{"formula": "Fe4Si7Ge", "sg": "Imm2, no. 44", "xc": "AM05", "remark": "doubtful: it includes the strain energy of another functional's geometry", "energy of mixing from FeGe2 and FeSi2 in the P42/mnm structure [meV/atom]": 8.140}
{"formula": "Fe4Si3Ge5", "sg": "C2, no. 5", "xc": "optPBE-vdW", "energy of mixing from FeGe2 and FeSi2 in the P42/mnm structure [meV/atom]": 14.08}